{"formula": "Al(CH3)3Cl* fragmentation step giving Al(CH3)2Cl* + CH3* on a NiAl(110) slab with an Al/Ni mixed termination", "xc": "rev-vdW-DF2", "remark": "this method puts whole depositions too far uphill", "energy change of the surface reaction, each species adsorbed on its own [eV]": -0.54}
{"formula": "V_O near the a-HfO2/a-InGaZnO4 interface", "case": "0.0 Å into the amorphous HfO2 from interface 1, total charge +1, reaction: H in the O vacancy → the vacancy + H on a nearby anion", "xc": "DFT-r2SCAN", "remark": "one path at one site in one model; an end point may not be fully relaxed; may include a change elsewhere in the stack; more than one step, with one saddle converged; not checked against measurements", "backward barrier [eV]": 1.24}
{"formula": "gaseous CrO2Cl", "case": "name: chlorodioxochromium", "xc": "binary-encounter-Bethe (BEB) theory on Hartree-Fock orbitals with an ωB97M-V threshold", "remark": "not checked against measurements; its ionization threshold is unsure; Hartree-Fock's electronic state may differ from DFT's", "total electron ionization cross section at 12 eV [Å²]": 0.0397, "total electron ionization cross section at 15 eV [Å²]": 0.621, "total electron ionization cross section at 20 eV [Å²]": 2.12, "total electron ionization cross section at 30 eV [Å²]": 4.62, "total electron ionization cross section at 50 eV [Å²]": 6.98, "total electron ionization cross section at 70 eV [Å²]": 7.74}
{"formula": "monoclinic Ga2O3", "case": "P replacing Ga (P(Ga)), Wyckoff letter i, multiplicity 4, bonded to 4 O, mean bond length 1.85 Å", "xc": "DFT-HSE06", "remark": "a further charge may be stable", "highest stable defect charge state [e]": 2, "lower end of the stable charge-state range [e]": 0.00}